Within r2SCAN+U, thallium magnesium chromium fluoride (Tl₂MgCr₃F₁₂) (R3̄m) is found to have a states at Fermi level with spin-orbit coupling of 0.24 per eV per atom.
Within DFT-r2SCAN, La3Pt4Zn4 (Immm) is found to have a states at Fermi level with spin-orbit coupling of 0.49 per eV per atom and a cohesive energy with spin-orbit coupling of 4.39 eV/atom.